Computed values

MgHgSe2 in P3m1 was studied in r²SCAN+rVV10, where its single-axis rms displacement u_rms (Mg, 298 K) equals 0.145 angstrom, its single-axis rms displacement u_rms (Hg, 298 K) equals 0.202 angstrom and its single-axis rms displacement u_rms (Se, 298 K) equals 0.147 angstrom.

Within r²SCAN, Ti5CrMn4 in P4/mmm is found to have a plasma energy of 3.40 eV, a square root of the mean-square Fermi velocity of 2.96 ×10⁵ m/s, a product of electrical resistivity ρ and carrier mean free path λ of 13.9 ×10⁻¹⁶ Ω m², a ħω_p,min of 2.31 eV, a largest principal plasma frequency of 3.84 eV and a resistivity scaling figure of merit ρλ for the best axis of 10.8 ×10⁻¹⁶ Ω m².

Within r²SCAN, tetragonal RhPd2Pt3 in P4/mmm, No. 123 is found to have a universal elastic anisotropy (AU) of 0.73.

Within r²SCAN+rVV10, Na2CePaSe4 in P2/m is found to have an E_hull of 31 meV/atom, a density of states at the Fermi level of 0.34 per eV per atom and a γ_bare of 6.32 mJ/(mol K²).

Within r²SCAN + SOC, monoclinic VCo2Ni8 in C2/m, No. 12 is found to have an orbital moment μL of V for spins parallel to [0.38 0 1] of -0.005 μ_B, an orbital moment μL of Co for spins parallel to [0.38 0 1] of 0.086 μ_B, an orbital moment μL of V for spins parallel to [−0.55 0 1] of -0.011 μ_B and an orbital moment μL of Co for spins parallel to [−0.55 0 1] of 0.083 μ_B.

rhombohedral V2AuN in R-3m, No. 166 was studied in r²SCAN, where its size of the Au NMR quadrupolar coupling CQ equals 239 MHz and its highest pure quadrupole resonance frequency of gold equals 120 MHz.

Within r²SCAN + SOC, NiPdCu2 in P4/mmm is found to have an orbital moment per Ni atom (M ∥ c) of 0.067 μ_B.

orthorhombic Ce3Cu4Ge4 in Immm, No. 71 was studied in r²SCAN, where its mean Bader atomic volume of cerium equals 20.4 Å^3, its mean Bader atomic volume of copper equals 14.9 Å^3 and its mean Bader atomic volume of germanium equals 21.7 Å^3.

rhombohedral Y2Cr2Ni15 in R-3m, No. 166 was studied in r²SCAN, where its minimum Cr–Cr interatomic distance equals 2.21 angstrom, its minimum Ni–Ni interatomic distance equals 2.38 angstrom and its dNN(Y–Ni) equals 2.90 angstrom.

The 197Au Mössbauer spectrum of orthorhombic CsAu2SbSe4 in I222, No. 23 was studied in r²SCAN+rVV10, where its nuclear quadrupole splitting of Au equals -4.69 mm/s, its Vzz at the Au nucleus equals -43.8 ×10²¹ V/m² and its asymmetry parameter of the electric field gradient at Au equals 0.25.

Within r²SCAN + SOC, hexagonal Sc2MnCu3 in P6_3/mmc, No. 194 is found to have an orbital moment per Mn atom (M ∥ c) of 0.014 μ_B, an orbital moment per Cu atom (M ∥ c) of 0.003 μ_B and an orbital magnetic moment of manganese with spins along the a axis of 0.011 μ_B.

Within r²SCAN with HSE06 band edges, interstitial Ba in Ba3(VO)2(PO4)4 in P-1 (in equilibrium with the phases into which the crystal would decompose) (remark: further charges may be stable) is found to have a midgap formation energy of 1.68 eV.

The 193Ir Mössbauer spectrum of orthorhombic Ni3Ir2Ga3 in Cmmm, No. 65 was studied in r²SCAN, where its nuclear quadrupole splitting of Ir equals -2.11 mm/s, its Vzz at the Ir nucleus equals -13.6 ×10²¹ V/m² and its asymmetry parameter of the electric field gradient at Ir equals 0.24.

Within r²SCAN+rVV10, Al (001) deposited on KBr (001) (rock salt structure) is found to have an interfacial distance of 3.22 angstrom.

ScHfAu2Ga2 in P-6m2 was studied in r²SCAN, where its Vzz at the Au nucleus equals 22.8 ×10²¹ V/m², its asymmetry parameter of the electric field gradient at Au equals 0.00, its size of the Au NMR quadrupolar coupling CQ equals 302 MHz and its highest pure quadrupole resonance frequency of gold equals 151 MHz.

Within r²SCAN, the 197Au Mössbauer spectrum of rhombohedral La4RhAgAu2 in R-3m, No. 166 is found to have a nuclear quadrupole splitting of Au of 0.47 mm/s, a Vzz at the Au nucleus of 4.41 ×10²¹ V/m² and an asymmetry parameter of the electric field gradient at Au of 0.00.

orthorhombic C6H12Cl4Hg2N4 in Fddd, No. 70 was studied in r²SCAN+rVV10, where its Vzz at the Hg nucleus equals -40.9 ×10²¹ V/m², its asymmetry parameter of the electric field gradient at Hg equals 0.03, its size of the Hg NMR quadrupolar coupling CQ equals 382 MHz and its highest pure quadrupole resonance frequency of mercury equals 191 MHz.

the Bi2Te2Se/WSi2N4 vdW heterojunction was studied in r²SCAN+rVV10 with HSE06 band edges (remark: this method failed a lab check: barrier for holes), where its valence-band edge of the bottom layer above that of the top layer equals -0.134 eV.

Within r²SCAN+rVV10, orthorhombic Si2N2O (100) with a monoclinic ScAl3N4 (010) [wurtzite (11-20)] overlayer is found to have a work of separation of 3.19 J m-2 and an interface dipole potential of -0.79 eV.

orthorhombic La7S in Cmcm, No. 63 was studied in r²SCAN, where its Vzz at the S nucleus equals 1.41 ×10²¹ V/m², its asymmetry parameter of the electric field gradient at S equals 0.87, its size of the S NMR quadrupolar coupling CQ equals 2.36 MHz and its highest pure quadrupole resonance frequency of sulfur equals 1.32 MHz.

Within HSE, holes in PrZn3P3 in P63/mmc is found to have a thermoelectric power at 900 K and a carrier density of 1e+19 cm⁻³ of 171 uV/K, a thermoelectric power at 900 K and a carrier density of 1e+20 cm⁻³ of 206 uV/K and a thermoelectric power at 900 K and a carrier density of 1e+21 cm⁻³ of 87 uV/K.

rhombohedral Co3RuS8 in R-3, No. 148 was studied in r²SCAN + SOC, where its orbital magnetic moment of ruthenium with spins along the a axis equals 0.007 μ_B.

Within r²SCAN + SOC, triclinic KSn2VF8 in P-1, No. 2 is found to have a MCA constant of 0.031 MJ/m³ and a MCA energy of 0.036 meV per magnetic atom.

triclinic C22H14N2 in P-1, No. 2 was studied in r²SCAN+rVV10, where its average Bader charge of H equals 0.08 e.